Simulation summary

(110) slab in vacuum with 5 cation layers cleaved from bulk α-PbO₂-type TiO₂ (space group Pbcn), indexed on a 4.5 × 5.5 × 4.9 Å cell, bare by r²SCAN on r²SCAN+rVV10 geometries (remark: not checked against measurements; these methods wrongly put other TiO2 phases below rutile) → E − E_bulk(rutile, P42/mnm) 237.6 meV per cation, bulk transformation energy from rutile (P42/mnm) to the polymorph from which the slab was cut -19.5 meV per cation
SiO₂/Si(110) stack, Si atom (bonded to 3 O at 1.62 to 1.64 Å and 1 Si at 2.41 Å; 1.2 Å from the defect's centre; 4.0 Å into the amorphous SiO2 from the interface) at an O vacancy (charge 0; 3.4 Å into the amorphous SiO2 from the interface) in a stack by HSE (remark: one small model of the interface) → ground-state intrinsic atomic orbital (IAO) charge on the silicon atom 1.39 e